First-principles data

The (101) surface of CrIr in P4/mmm (8.6 Å film) was studied in HISS, where its work function equals 5.1 eV.
A thin film exposing the (10-10) face of AlCu5 (about 8 Å thick ({11-20} on the underlying hexagonal axes), with Ag for the outermost Cu) was studied in SOGGA, where its work function equals 4.2 eV.
The (11-20) surface of HfTiN in P3m1 (9.3 Å film) was studied in r²SCAN+SOC, where its work function equals 3.2 eV.
Within MS-PBEl, the (010) surface of Ni5Si in Pmmn (10.9 Å film) is found to have a work function of 4.2 eV.
Within HISS, Co2Cu3Pt2(001) in C2/m (11.9 Å film) is found to have a work function of 4.1 eV.
CTaTiZn(11-20) in R3m (4.6 Å film) was studied in DFT (r2SCAN), where its work function equals 3.6 eV.
Within r²SCAN+SOC, Nb2Ta(010) in Cmmm (6.9 Å film) is found to have a work function of 4.8 eV.
Within HSE12s, SSc4(10-11) in R-3m (8.8 Å film) (remark: doubtful: the cells may differ in a second way, such as a distortion that only some of them made, so their differences needn't come from the stated change) is found to have a work function of 3.6 eV.
Within DFT-PBEsol, a thin film exposing the (001) face of YZn3 (about 10 Å thick, with Hg for the outermost Zn) is found to have a work function of 3.7 eV.
Within DFT (r2SCAN), Nb2Si2Ta(100) in P4/mbm (10.0 Å film) is found to have a work function of 4.3 eV.
A (100) film of ZrS (about 9 Å thick, with O for the outermost S) was studied in hybrid DFT (HSE06), where its work function equals 3.1 eV.
Within DFT (LDA), NaS2Zr(11-20) in R-3m (3.6 Å film) is found to have a work function of 3.7 eV.
Within DFT-PBEsol, a (100)-oriented surface of copper(II) tantalate (CuTa2O6) in Imm2 (5.7 Å film) is found to have a work function of 6.2 eV.
PtTi(001) in Pnma (8.2 Å film) was studied in DFT-PBEsol, where its work function equals 4.0 eV.
Within DFT-PBEsol, a thin film exposing the (001) face of In2PdSr2 (about 11 Å thick (on the ordered crystal's own axes), with Sn for the outermost In) is found to have a work function of 3.2 eV.
InMgSr3(001) in Cmcm (8.7 Å film) was studied in DFT (r2SCAN), where its work function equals 2.9 eV.
CaCd2(10-10) in P63/mmc (10.3 Å film) was studied in hybrid DFT (HSE06), where its work function equals 3.2 eV.
Within DFT (r2SCAN), the (001) surface of Ti2TaW2Mo4 in C2/m (13.4 Å film) is found to have a work function of 4.6 eV.
La2ScY(11-20) in R3m (7.0 Å film) was studied in r²SCAN+SOC, where its work function equals 2.8 eV.
Within hybrid DFT (HSE06), CoHfSi2(001) in Cmcm (7.8 Å film) (remark: doubtful) is found to have a work function of 4.4 eV.
Within DFT-PBEsol, MoTa5(100) in C2/m (19.6 Å film) is found to have a work function of 3.9 eV.
A (001) film of Au3Ga2Al (about 10 Å thick ({001} on the underlying tetragonal axes)) was studied in r²SCAN-L, where its work function equals 4.0 eV.
Within DFT (LDA), Al2In(11-20) in P-3m1 (7.5 Å film) is found to have a work function of 4.0 eV.
Within DFT-PBEsol, a thin film exposing the (10-10) face of CrIr5 (about 12 Å thick ({11-20} on the underlying hexagonal axes)) is found to have a work function of 5.1 eV.
Ge2LaPd(001) in Cmcm (4.4 Å film) was studied in hybrid DFT (HSE06), where its work function equals 4.1 eV.
Within SOGGA, MoNiSi(100) in Pnma (6.0 Å film) is found to have a work function of 4.8 eV.
Within DFT-PBEsol, HfN4TiZr2(11-20) in P-6m2 (6.2 Å film) is found to have a work function of 3.7 eV.
Within hybrid DFT (HSE06), Co2Ni3(110) in I4/mmm (6.9 Å film) is found to have a work function of 4.4 eV.
A 2D form of Nb2Se3 in P3m1 (1 layer) was studied in HISS (remark: doubtful), where its work function equals 5.4 eV.
Within DFT-PBEsol, a 2D form of Nb3ReSe8 is found to have a work function of 5.3 eV.
Mn2VZn(110) in P4/mmm (4.1 Å film) was studied in DFT (r2SCAN) (remark: doubtful), where its work function equals 4.5 eV.
Within HISS, the (001) surface of NbRh in Pmma (14.4 Å film) is found to have a work function of 4.4 eV.